Computed values

4H-SiC, F(C)-V(Si) associate, 4H polytype, charge -1, Cs symmetry, atom: the defect's F, with 3 Si as neighbours
functional: HSE06 at r2SCAN's lattice
single-atom (Einstein) wavenumber (stiffest axis, with all other atoms held): 306 cm-1

one absorbed water molecule (undissociated or split into a hydroxyl pair) in amorphous InGaZnO4 prepared at a cooling rate of 270 K/ps, at a site beside a void where it rests at charge 0 as two hydroxyls, with O bonded to Zn at 2.12 Å, In at 2.20 Å, In at 2.26 Å, and O bonded to Zn at 1.92 Å, In at 2.10 Å
functional: DD-PBE0
remark: a learned potential made the glass; not checked against measurements, and a related check on crystals missed; one site in one model; includes a lasting rearrangement of the glass
energy as two hydroxyls less that as the whole molecule: -1.01 eV

the gas-phase dissociative ionization e⁻ + Si(nPr)Cl3 → SiCl3 + nPr⁺ (rearranged) + 2 e⁻
functional: ωB97M-V//ωB97X-D3(BJ)
remark: not checked against measurements
thermochemical threshold energy at 0 K: 11.04 eV

Al(C2H5)3 adsorbed on Al/Ni-terminated NiAl(110)
functional: optB88-vdW//rev-vdW-DF2
remark: the same calculation in rev-vdW-DF2 missed its lab check
adsorption energy (negative if bound): -1.25 eV
formation energy (against Al(s), CH4(g) and H2(g)): 2.95 eV